Simulation summary

ZrPt2Cu in Pmmn, (001) surface | DFT-r2SCAN | work function 4.83 eV
RhCo5Ta2 in P4/mmm, no. 123, interstitial H atom (H(i)) | DFT-r2SCAN | binding energy E_b of one inserted H atom 0.34 eV | ΔV_rel(H_i) 1.4 Å^3 | Δμ_tot of the cell upon incorporation of a single H atom -0.90 μB | net magnetic moment reduction caused by one added H atom 0.90 μB
(010) RhPtSbTe3 surface in P21, no. 4 | r2SCAN+rVV10 | surface formation energy 0.67 J m-2
(0001) ZnNi2Ge3 surface in R-3m, no. 166 | BEEF-vdW, on RPBE's structures | E_ads of CO (BEEF-vdW) -0.30 eV
La3K2Ge3 in P63/mcm, no. 193 | r2SCAN+rVV10 | density 4.80 g/cm3 | formation energy with respect to competing phases 196 meV/atom | cohesive energy E_c 3.86 eV per atom | DOS(E_F) 0.52 per eV per atom
Ba3Ru2O6(O2)3 in C2/m | DFT-r2SCAN | highest magnetic moment on any atom 1.39 μB | saturation magnetization 0.08 T | energetic preference for ferromagnetism over the lowest-lying alternative ordering -193.3 meV per magnetic atom
Sr3SnSe2S2 in P31 | r2SCAN+rVV10 | density 4.37 g/cm3 | formation energy with respect to competing phases 22 meV/atom | cohesive energy E_c 4.55 eV per atom
AlTaGe in Cmcm, no. 63 | DFT-r2SCAN | volume per atom 16.2 A^3/atom